## MgCdZn$_2$S$_4$ (I$\bar{4}$)
HSE results
remark: doubtful: it includes the strain energy of another functional's geometry
formation energy referenced to the I$\bar{4}$2d phases of CdZnS$_2$ and MgZnS$_2$: 0.045 meV per atom